Simulation summary

| Compound | Symmetry | System | Functional | Remark | Result |
|---|---|---|---|---|---|
| monoclinic CsRbO₂Cl | Cm | - | PBEsol | - | lowest Γ-point phonon frequency excluding acoustic modes (imaginary reported as negative) 38.23 cm^-1 |
| YWN3 | R3c | O substituting for N, 1 in 24 | r2SCAN+D3(BJ) | - | theoretical largest E_g near the Fermi energy 0.757 eV; theoretical energy gap between occupied and unoccupied states 0.000 eV |
| scheelite yttrium niobate | - | - | vdW-DF2 | doubtful: it includes the strain energy of another functional's geometry | formation energy from the elements -3.58 eV/atom |
| L12 TiIr₃ | - | - | r2SCAN+SOC | doubtful: it includes the strain energy of another functional's geometry | formation energy from the elements -0.78 eV/atom |
| monoclinic FeSeO₃F | P2₁/c | neutral selenium vacancy, supercell of 48 atoms | r2SCAN | not the ground state | maximum host-atom displacement 1.817 Å |
| Ag2HgGeS3Te | Cm | (010) surface, 8.0 Å film | r2SCAN+D3(BJ) | - | theoretical minimum direct band gap 1.810 eV |
| tetragonal Hf₅Te₄ | I4/m | (101) surface plane, film thickness 14.1 Å | HSE06 | doubtful: it includes the strain energy of another functional's geometry | specific surface energy 1.19 J/m² |
| cubic ordered PuSb₀.₂₅P₀.₇₅ | Pm-3m | - | PBEsol | - | ρ_calc 10.41 g/cm3; average distance from each atom to its closest neighbor 2.874 Å; cell parameter a 5.748 Å; Sb–neighbour distance averaged over the 6 closest atoms 2.874 Å; P–neighbour distance averaged over the 6 closest atoms 2.874 Å |
| LiBi3O4At2 | Amm2 | (110) surface, 7.9 Å film | r2SCAN | - | theoretical energy band gap 1.35 eV |
| rhombohedral W₆Ni₇ | R-3m | - | PBEsol | - | volume per atom 12.6 Å3/atom |
| hexagonal Ta₂MoN₃ | P-6m2 | neutral molybdenum vacancy, 24-atom supercell, referenced to the pure elements | PET-OMAD-S (machine-learned potential) | - | E_f 0.51 eV |
| Ti2Sn3SSe9 | P1 | neutral Se vacancy (site 7 of 9), 30-atom cell, from the pure elements | r2SCAN+D3(BJ) | doubtful: it includes the strain energy of another functional's geometry | E_f 0.93 eV |
| orthorhombic CsPS₃ | Immm | neutral sulfur vacancy (5-fold site), supercell of 40 atoms | HISS | - | theoretical largest E_g near the Fermi energy 3.196 eV; theoretical energy gap between occupied and unoccupied states 3.196 eV |
| tetragonal Ti₃Pd₄ | I4/mmm | (001) surface plane, film thickness 10.2 Å | r2SCAN | - | average distance from each atom to its closest neighbor 2.590 Å; z_max − z_min of the slab's atomic positions 8.169 Å; shortest interatomic distance 2.522 Å |
| BaAg2SiSe2Te2 | Fmm2 | (110) surface, 10.9 Å film | PBEsol+SOC | - | ionization energy 5.00 eV |
| orthorhombic MgPd₃O₆ | Cmmm | neutral magnesium vacancy, 40-atom supercell, referenced to the pure elements | PBEsol | doubtful | E_f 7.64 eV |
| hexagonal MgScGa | P6₃/mmc | (10-10) surface plane, film thickness 16.4 Å | SCAN+rVV10 | doubtful: it includes the strain energy of another functional's geometry | specific surface energy 1.81 J/m² |
| Ni2AuIn | I-4m2 | (100) surface, 3.8 Å film | r2SCAN | - | electronic DOS in a window of about ±0.2 eV centered on the Fermi energy 1.034 states/eV per atom; electron spin polarization in an energy window around E_F -76.08 %; largest single-site spin moment (m_max) 0.640 μ_B |
| tetragonal Ba₂NiO₄ | I4/mmm | - | r2SCAN+rVV10 | - | formation energy from the elements -2.16 eV/atom |
| monoclinic Cs₂SnHg₂Te₄ | C2/m | (010) surface plane, film thickness 7.0 Å | sX-LDA | - | ionization energy 4.06 eV |
| Pb4SnS3Se2 | Imm2 | - | HSE06 | - | theoretical largest E_g near the Fermi energy 0.544 eV; theoretical energy gap between occupied and unoccupied states 0.544 eV |
| tetragonal ScNbSi | I4/mmm | - | rev-vdW-DF2 | - | electronic DOS in a window of about ±0.4 eV centered on the Fermi energy 0.883 states/eV per atom |
| Sr2IrNi3Sn4 | P-4m2 | Pd substituting for Ni (4-fold site), 1 in 12 | r2SCAN+rVV10 | - | electronic DOS in a window of about ±0.4 eV centered on the Fermi energy 0.562 states/eV per atom |
| trigonal Ga₂BP₃ | P3m1 | neutral boron vacancy (site 1 of 2), supercell of 48 atoms | DD-r2SCANH | doubtful | net magnetic moment of the simulation cell (spin only) 1 μ_B |